Computed values

Within r2SCAN+rVV10, Pm-3m VRh3(110) on P-4m2 InGaSb2(100) [zincblende (110)] (remark: this method failed a lab check: work of separation) is found to have a work of separation W_sep of 3.35 J/m^2. Within r2SCAN meta-GGA, RhAs on top of 4H-SiC(000-1) is found to have a γ_int of 1.13 J/m^2. Within r2SCAN+rVV10 with HSE06 band edges, BaO(100) covered by BaHCl(001) is found to have a valence-band edge of BaHCl above that of BaO of -2.01 eV and a conduction-band edge of BaHCl above that of BaO of -0.81 eV. Within r2SCAN meta-GGA, W2B on top of InAs(110) is found to have a γ_int of 2.01 J/m^2. P63/mmc Cd(10-10) on P21/m TiS3(001) was studied in r2SCAN+rVV10 (remark: this method failed a lab check: work of separation), where its work of separation W_sep equals 0.52 J/m^2. Within r2SCAN+rVV10 with HSE06 band edges, a film of NiAs(10-10) on GaSe(0001) [P63/mmc] (remark: this method failed a lab check: a barrier's change between two metals on one substrate) is found to have a Schottky barrier height for electrons of 1.10 eV and a Schottky barrier height for holes of 0.69 eV. interfacial sulfur impurity on silicon lattice sites, CoSi2(110) on Si(110) (2D concentration of 1.59×10¹⁴ atoms per cm²) was studied in HSE06 hybrid DFT (remark: an idealized interface; the same calculation in r2SCAN failed its lab check), where its change in electron barrier height upon doping equals -0.09 eV. InSiTe3(0001) with a TaAs(101) overlayer was studied in r2SCAN+rVV10 (remark: this method failed a lab check: work of separation), where its work of separation W_sep equals 1.40 J/m^2. Within r2SCAN+rVV10, CaZn2P2(0001) with a SmRh(110) overlayer is found to have a shortest nearest-neighbor distance across the interface of 2.48 angstrom and an interface dipole of -0.36 eV. Pd2Si on top of BeTe(110) was studied in r2SCAN with HSE06 band edges (remark: this method failed a lab check: a barrier's change between two contacts on one III–V crystal; this method failed a lab check: a barrier's change between two nitrides or other such compounds on Si or Ge), where its Schottky barrier height for electrons equals 1.77 eV and its Schottky barrier height for holes equals 0.64 eV. an a-Hf0.8Nb0.2O2.1/4H-SiC gate stack was studied in r2SCAN with hybrid band edges (remark: a learned potential made the glass; this method failed a lab check: barrier for electrons), where its conduction band offset (barrier for electrons) equals 0.142 eV. KNbO3/SrZr0.5Hf0.5O3 on NdScO3(001) was studied in a dielectric-dependent hybrid+SOC (remark: this method failed a lab check: barrier for electrons), where its conduction-band edge of SrZr0.5Hf0.5O3 above that of KNbO3 equals 2.693 eV.